Compound & Symmetry & System & Theory & Remark & Result \\
\hline
zinc blende SiGe & F-43m & substitutional Se impurity at the Si site (SeSi), an ordered alloy, charge +1, spin 1/2, about Td symmetry, nucleus: Se with 4 Ge at 2.59 to 2.60 Å, part of the defect, 2.59 Å from the atom with the most spin & DFT-HSE06 & - & atomic spin population (Voronoi partitioning) 0.028 electrons; s contribution to the site's PAW-sphere spin magnetisation 0.061 electrons; spin-up minus spin-down p occupation in the atom's PAW sphere -0.035 electrons; d contribution to the site's PAW-sphere spin magnetisation 0.001 electrons \\
monoclinic HfO2 & P21/c & Nb on Hf's site next to a vacancy of O, charge +2, spin 1/2, on the O site with 3 Hf at a mean 2.08 Å, about C1 symmetry, nucleus: Nb with 6 O at 1.92 to 2.24 Å, part of the defect and with the most spin & DD-PBE0 on HSE06 geometries & - & atomic spin population (Voronoi partitioning) 0.543 electrons \\
ZrHfO4 & Pc & Ta–Si defect pair (TaHf–SiHf), polar orthorhombic phase, Hf and Zr in alternate (001) planes, charge 0, spin 1/2, about C1 symmetry, nucleus: Si with 4 O at 1.64 to 1.69 Å, part of the defect, 4.16 Å from the atom with the most spin & r²SCAN on HSE06 geometries & this charge is never the stable one & atomic spin population (Voronoi partitioning) 0.000 electrons \\
3C-SiC & - & substitutional Ag impurity at the Si site (AgSi), 3C polytype, charge -1, spin 1, about C3v symmetry, nucleus: Ag with 4 C at 2.12 to 2.15 Å, part of the defect, 2.15 Å from the atom with the most spin & DFT-HSE06 & - & atomic spin population (Voronoi partitioning) 0.338 electrons; s contribution to the site's PAW-sphere spin magnetisation -0.007 electrons; spin-up minus spin-down p occupation in the atom's PAW sphere 0.050 electrons; d contribution to the site's PAW-sphere spin magnetisation 0.200 electrons; f component of the site's PAW-sphere spin magnetisation 0.002 electrons \\
alpha-quartz SiO2 & - & Li–Sn defect pair (Li_i–Sn_Si), charge 0, spin 1/2, about C1 symmetry, nucleus: Si with 4 O at 1.59 to 1.62 Å, 3.22 Å from the atom with the most spin & r²SCAN on HSE06 geometries & - & atomic spin population (Voronoi partitioning) 0.004 electrons \\
β-Si3N4 & - & Si–Si defect pair (SiN–SiN), charge -1, spin 1/2, on the N site with 3 Si at a mean 1.73 Å and the N site with 3 Si at a mean 1.73 Å, about C1 symmetry, nucleus: Si with 3 N at 1.73 Å and 1 Si at 2.19 Å, 3.81 Å from the atom with the most spin & r²SCAN on HSE06 geometries & this charge is never the stable one & atomic spin population (Voronoi partitioning) 0.013 electrons \\
zinc-blende InP & F-43m & C on P's site next to Cd on In's site, charge -1, spin 1/2, about C3v symmetry, nucleus: In with 1 C at 2.23 Å and 3 P at 2.59 to 2.61 Å, 2.23 Å from the atom with the most spin, mean of 3 alike & r²SCAN on HSE06 geometries & - & atomic spin population (Voronoi partitioning) -0.005 electrons \\
diamond cubic Si & Fd-3m & Pt on Si's site next to Sn on Si's site, charge +1, spin 1/2, about Cs symmetry, nucleus: Si with 4 Si at 2.35 to 2.36 Å, 3.77 Å from the atom with the most spin & DD-PBE0 on HSE06 geometries & - & atomic spin population (Voronoi partitioning) 0.019 electrons \\